Calculated properties

The reaction O-[C3H9Si]* + GaMe3 → O-GaMe2* + [C3H9Si]Me (GaMe3 = trimethylgallium) at a full inhibitor layer of (dimethylamino)trimethylsilane (bound by SiMe3(NMe2) + H* → SiC3H9* + C2H7N; 2.8 per nm²), less one molecule per cell, on a-SiO2 with an OH site density of 4.1 sites/nm² (1.45 nm² periodic slab model) was studied in r2SCAN+rVV10 (remark: one patch of a glass that a learned potential made; the slab has a lower form), where its reacting Si–C bond distance at the saddle point equals 2.52 angstrom, its reacting Ga–O bond distance at the saddle point equals 2.03 angstrom, its reacting Si–O bond distance at the saddle point equals 2.14 angstrom and its reacting Ga–C bond distance at the saddle point equals 2.07 angstrom.
Within r2SCAN+rVV10, dicobalt hexacarbonyl tert-butylacetylene adsorbed on a full inhibitor layer of aniline (bound by aniline → C6H6N* + ½ H2; 4.5 per nm²), less one molecule per cell, on clean TiN(100) (1.78 nm² periodic slab model) is found to have a shortest H···H distance between the molecule and an inhibitor of 2.24 angstrom, a h(Co) of the precursor above the uppermost heavy atom of the unperturbed layer of 2.5 angstrom and a sum of the Bader net atomic charges over the adsorbed molecule of -0.03 e.
Within transition-state theory on optB88-vdW//r2SCAN+rVV10, the reaction MoH(C5H5)2* + H2 → MoH2(C5H5)* + CpH on Cp2MoH2-exposed amorphous HfO2 (6.7 OH·nm⁻²) carrying O-MoH(C5H5)2* from reaction with O-H*, with H2 released (A = 1.19 nm², P = 10 Pa) (remark: not checked against measurements; a lower path may exist; one patch of a glass that a learned potential made; the reference surface relaxed to a lower form; with estimated vibrations) is found to have a log10 of the forward rate constant from the adsorbed state (s⁻¹) at 250 °C of -4.1.
The reaction SiH2(NEt2)2 → SiH(NEt2)2* + H* (SiH2(NEt2)2 = bis(diethylamino)silane) at a full inhibitor layer of butanethiol (bound by BuSH → C4H9S* + ½ H2; 6.1 per nm²), less one molecule per cell, on bare W(110) (1.48 nm² cell) was studied in optB88-vdW//r2SCAN+rVV10 (remark: not checked against measurements; the inhibitors move aside, over an unknown barrier; the reference layer relaxed to a lower form; the top may be a constrained point on the way into the layer), where its ΔETS (vs. separated reactants) equals 3.00 eV and its ΔETS, inhibited minus uninhibited surface, each at its best site equals 6.29 eV.
The reaction [C4H9S]* + TaCl5 → Cl* + [C4H9S]TaCl4 at a full inhibitor layer of butanethiol (bound by BuSH → C4H9S* + ½ H2; 5.7 per nm²) on bare Ru(0001) surface (1.57 nm² periodic slab model) was studied in r2SCAN+rVV10 (remark: not checked against measurements), where its ΔE, separated reactants → separated products equals 1.96 eV.
Within r2SCAN+rVV10, bis(cyclopentadienyl)dimethylhafnium adsorbed on a full inhibitor layer of butanethiol (bound by BuSH → C4H9S* + ½ H2; 6.1 per nm²) on bare Cu(111) surface (1.48 nm² periodic slab model) is found to have a nearest-neighbor distance from the molecule's Hf to inhibitor H of 3.50 angstrom, a h(Hf) of the precursor above the uppermost heavy atom of the unperturbed layer of 4.3 angstrom and a sum of the Bader net atomic charges over the adsorbed molecule of 0.00 e.